a-InGaZnO (In:Ga:Zn = 1:2:1), O atom (neighbours Ga at 1.83 Å (which has 3 O), Zn at 1.88 Å (4 O), In at 2.08 Å (5 O); 3.28 Å from the defect) at an O vacancy (charge +1; the missing O was bonded to 2 Ga and 1 Zn; nearest metals Zn at 1.8 Å, Ga at 1.9 Å, Ga at 2.3 Å, Ga at 2.9 Å and Ga at 3.6 Å)
functional: r2SCAN
remark: a learned potential made the glass; this form is never the stable one in HSE06
net s spin on the atom (in its PAW sphere): 0.007 electrons
net p spin on the atom (in its PAW sphere): 0.043 electrons

chd ligand loss on Ru(0001) (Ru(C6H6)(chd)* → Ru(C6H6)* + chd*), chd: 1,3-cyclohexadiene
functional: RPBE//rev-vdW-DF2
remark: the path may rise further; only an estimate, as no saddle converged; the reactant is unbound in this method, so this means little
activation barrier from the adsorbed reactant: 1.70 eV

a-InGaZnO (In:Ga:Zn = 1:3:2), O atom (bonded to 2 Ga and 1 Zn at 1.86 to 2.04 Å), defect-free, melt-quenched sample 4
functional: r²SCAN with semicore states
remark: such values missed their lab check; a learned potential made the glass
quadrupole coupling C_Q of ¹⁷O: -6.16 MHz

NH2/NH-terminated β-Si3N4(0001) with 6.0 NH2 nm⁻² and 6.0 NH nm⁻², surface N atom (bonded to H, N and 2 Si; donating an H bond to N; 1.4 Å below the adsorbate-free surface's top heavy atom) beside reacted XeF2 (split into Xe (with no bond to the surface), F (with no bond to the surface) and F (on Si)), at a coverage of 0.67/nm²
functional: PBEsol ΔSCF on r²SCAN+rVV10 geometries
remark: its lab check passed, but had no case like this; other products may be lower
core-level N 1s binding energy (from the vacuum level of the adsorbate-free surface, calibrated to one measured line): 403.80 eV
core-level N 1s binding-energy shift (relative to the substrate's own line): 3.25 eV

Si3H8(ads) on Si-terminated MoSi2(112), tetragonal phase
functional: detailed balance with unit sticking on rev-vdW-DF2
remark: this method missed its lab check on binding energies
log10 of the desorption rate constant in s⁻¹ (200 °C): 11.2
log10 of the desorption rate constant in s⁻¹ (300 °C): 12.0
log10 of the desorption rate constant in s⁻¹ (400 °C): 12.6

wurtzite GaN co-doped with Ca (8.33% of cation sites) and Ge (8.33% of cation sites), single-domain, fully relaxed Ga40Ca4Ge4N48 supercell, one special quasi-random structure
functional: r2SCAN
remark: not checked against measurements
elastic constant C11: 314 GPa
elastic constant C12: 122 GPa
elastic constant C13: 99 GPa
elastic constant C33: 332 GPa
elastic constant C44: 83 GPa

one Hf-for-Si substitution 4.6 Å deep in NiSi2(111) with Si termination
functional: rev-vdW-DF2
height of Hf above the clean surface's top atoms: -4.52 Å
displacement of Hf from the lattice site: 0.09 Å
distance from Hf to the nearest Ni: 2.47 Å
distance from Hf to the nearest Si: 2.75 Å
Bader charge of Hf: 1.41 e
largest displacement of a host atom: 0.28 Å

a-InGaZnO4 with OH coverage of 6.9 nm⁻², surface In atom (bonded to 4 O, and to Cl of the adsorbate; 1.3 Å below the adsorbate-free surface's top heavy atom) beside intact adsorbed TiCl4, at a coverage of 0.86/nm²
functional: r²SCAN ΔSCF on r²SCAN+rVV10 geometries
remark: its lab check passed, but had no case like this; one small patch, and a learned potential made the glass; the surface is metastable, as it has a lower form; its calibration, in a metal, may not carry over; a bond of the surface opens
core-level In 3d5/2 binding energy (from the vacuum level of the adsorbate-free surface, calibrated to one measured line): 449.70 eV

CH3C adlayer on Si-terminated C54-TiSi2(111), surface cell area 1.36 nm²
functional: optB88-vdW//rev-vdW-DF2
remark: not checked against measurements
mean formation energy per adsorbate (0.7 per nm², against CH4(g) and H2(g)): 1.88 eV
mean formation energy per adsorbate (2.9 per nm², against CH4(g) and H2(g)): 1.83 eV
mean formation energy per adsorbate (4.4 per nm², against CH4(g) and H2(g)): 1.80 eV
mean formation energy per adsorbate (8.8 per nm², against CH4(g) and H2(g)): 2.08 eV

fluorinated (001) surface of monoclinic ZrO2, with 7.5 bridging F per nm², after adsorbing 3.7 HF per nm², 1.07 nm² surface cell
functional: r²SCAN+rVV10
shift of the vacuum level from the unmodified surface (against the potential deep in the slab): 0.07 eV

the gas-phase dissociative ionization e⁻ + Ir(CO)(PF3) → Ir(PF3)⁺ + CO + 2 e⁻
functional: B2GP-PLYP-D3(BJ)//ωB97X-D3(BJ)
remark: not checked against measurements
thermochemical threshold energy at 0 K: 10.51 eV

amorphous In-Ga-Zn oxide (In:Ga:Zn = 2:2:1), O atom (bonded to 1 In, 1 Ga and 1 Zn at 1.84 to 2.06 Å), defect-free, quenched sample 6
functional: r2SCAN
remark: such values missed their lab check; a learned potential made the glass
quadrupole coupling C_Q of ¹⁷O: 4.77 MHz
field-gradient asymmetry η: 0.56

F in the asymmetric 52.2° Σ75 (3 -4 0)/(2 -11 10) boundary of a bcc Mo bicrystal, lowest-energy decoration found, 2.69 solute atoms per nm²
functional: PBEsol
remark: not checked against measurements; the solute changed the boundary's structure; a lower structure may exist
segregation energy from its most stable site in bulk Mo (negative if bound) (mean per solute atom): -3.32 eV

a-InGaZnO (In:Ga:Zn = 5:1:6), O atom (bonded to 2 In and 1 Zn; 2.67 Å from the defect) at an O vacancy holding one H (charge +1; as H on metal; the missing O was bonded to 2 In and 2 Zn; nearest metals Zn at 2.0 Å, In at 2.2 Å, Zn at 2.2 Å, In at 2.3 Å and Ga at 3.7 Å)
functional: r2SCAN
remark: not checked against measurements; a learned potential made the glass; without the cell's charged background, about 0.2 eV higher per unit of positive charge; with the core hole its sign may differ
initial-state O 1s binding-energy shift (relative to its element's mean in the defect-free film): -0.15 eV
initial-state O 1s binding-energy shift (relative to the same atom without the defect): 0.22 eV

ZrN (Fm-3m), Ru on Zr's site
functional: RPBE on r²SCAN geometries
remark: not checked against measurements
solution energy (against bulk Ru and bulk Zr): 4.60 eV

amorphous Ta2O5 with 4.7×10¹⁴ OH/cm², reaction O-H* + SiMe2(NMe2)2 → O-SiMe2(NMe2)* + HNMe2 (SiMe2(NMe2)2 = bis(dimethylamino)dimethylsilane), at a gas pressure of 10 Pa, in a 1.27 nm² simulation cell
functional: transition-state theory on rev-vdW-DF2//r²SCAN+rVV10
remark: not checked against measurements; one patch of a glass that a learned potential made; the slab has a lower form; with estimated vibrations
Arrhenius activation energy of desorption of the gaseous product (250 °C): 0.47 eV
log10 of the rate constant of desorption of the gaseous product in s⁻¹ (250 °C): 10.6